| Formula | Space group | Case | Theory | Remark | Energy of formation [eV] |
|---|---|---|---|---|---|
| β-Si₃N₄ | P6₃/m | neutral O in an interstitial position (Oᵢ), 28-atom cell, N-rich | r2SCAN | doubtful: it includes the strain energy of another functional's geometry | 1.68 |
| WReO6 | Cmmm | neutral O vacancy (site 2 of 6), 24-atom cell, from the pure elements | revTPSS | doubtful: it includes the strain energy of another functional's geometry | 3.97 |
| tantalum vanadium boride Ta₃V₃B₄ | P2/m | neutral vanadium-site vacancy (v_V) (6-fold site), 30-atom cell, from the pure elements | PET-OMAD-S (machine-learned potential) | - | 4.94 |
| InSi2TaO8 | I-4m2 | neutral O vacancy (2-fold site), 36-atom cell, from the pure elements | MACE-MPA-0 (machine-learned potential) | - | 5.70 |
| ordered Sn₀.₅Ge₀.₅O₂ | Pnc2 | neutral Sn-site vacancy (V_Sn), 24-atom cell, from the pure elements | PBE | - | 10.44 |
| tantalum niobium nitride TaNb₂N₃ | P6̄2m | neutral N-site vacancy (V_N), 36-atom cell, from the pure elements | PET-OMat-S (machine-learned potential) | - | 3.70 |
| YIn2AlO6 | R3 | neutral In-on-Y antisite, 40-atom cell, from the pure elements | MACE-MPA-0 (machine-learned potential) | - | 4.84 |
| CdF2 | - | neutral Cd vacancy in a sheet, 36-atom cell, F-rich | PBE | - | 1.32 |
| zirconium titanium selenide Zr₂TiSe₆ | - | neutral Zr-site vacancy (V_Zr) in a sheet, 36-atom cell, from the pure elements | r2SCAN | doubtful: it includes the strain energy of another functional's geometry | 7.82 |
| hafnium zirconium carbide Hf₂ZrC₃ | P3̄m1 | neutral C self-interstitial (Cᵢ), 24-atom cell, from the pure elements | PBEsol | - | 4.01 |
| indium gallium aluminum oxide In₂GaAlO₆ | P6̄m2 | neutral Ga on the In site (Ga_In), 30-atom cell, from the pure elements | LAK | doubtful: it includes the strain energy of another functional's geometry | -0.30 |
| ordered Mg₀.₅Zn₀.₅O | Pmc2₁ | neutral H in an interstitial position (Hᵢ), 32-atom cell, from the pure elements | PBE | - | 1.58 |
| lutetium nickel silicide LuNi₂Si₂ | I4/mmm | neutral Lu on the Ni site (Lu_Ni), under -1% of biaxial strain in the (001) plane, 25-atom cell, from the pure elements | MACE-MPA-0 (machine-learned potential) | - | 2.50 |
| zirconium bromide ZrBr₃ | P6₃/mcm | neutral Zr-site vacancy (V_Zr), 24-atom cell, Zr-rich | SevenNet-l3i5 (machine-learned potential) | doubtful: it includes the strain energy of another functional's geometry | 1.26 |
| BiInSe3 | - | neutral In vacancy in a sheet, 35-atom cell, from the pure elements | PBEsol | - | 4.22 |
| CuAl7 | C2/m | neutral Al vacancy (site 4 of 4), 24-atom cell, Al-rich | PBEsol | - | 0.81 |
| Li-Ca compound Li₂Ca | Fd3̄m | neutral Ca-site vacancy (V_Ca), 24-atom cell, Li-rich | LDA | doubtful: it includes the strain energy of another functional's geometry | 1.03 |
| cubic Sc₂O₃ | - | neutral Sc-site vacancy (V_Sc) (site 1 of 2), 40-atom cell, Sc-rich | PBEsol | - | 14.01 |
| scandium aluminum nitride ScAl₂N₃ | Immm | neutral Al-site vacancy (V_Al), 30-atom cell, from the pure elements | r2SCAN | - | 7.94 |
| indium gallium scandium nitride InGaSc₂N₄ | P3m1 | neutral Ga on the In site (Ga_In), 32-atom cell, from the pure elements | MACE-MPA-0 (machine-learned potential) | - | -1.09 |
| α-Ga₂O₃ | R3̄c | neutral O self-interstitial (Oᵢ), 40-atom cell, Ga-rich | PBEsol | - | 6.06 |
| MgAl3 | Cmmm | neutral Mg vacancy, 32-atom cell, Al-rich | PET-MAD-S 1.6 (machine-learned potential) | - | 0.69 |
| GeSi₂C₃ | P3m1 | neutral C-site vacancy (V_C) (next to 1 Ge and 3 Si), 24-atom cell, from the pure elements | PET-OMat-S (machine-learned potential) | - | 3.26 |
| MgPtO2 | R-3m | neutral Pt-on-Mg antisite, 28-atom cell, from the pure elements | PBE | - | 3.12 |